When intact adsorbed ZrCp(NMe2)3 on bare amorphous InGaZnO4 (coverage 0.86 per nm²) is calculated with r2SCAN on r2SCAN+rVV10 geometries (remark: one small patch, and a learned potential made the glass; at best metastable, as a reacted form is lower), the vacuum-level shift upon adsorption (vs. the adsorbate-free surface) is -1.35 eV.
We ran BEEF-vdW on rev-vdW-DF2 geometries on an ordered monolayer of the carboxylic acid C9H18O2 (R-COOH → RCOO* + ½ H2, R = octyl) on bare Ta(110) (5.21 molecules per nm², 2 per cell) (remark: not checked against measurements) and found that its bare-surface work function Φ0 is 5.01 eV.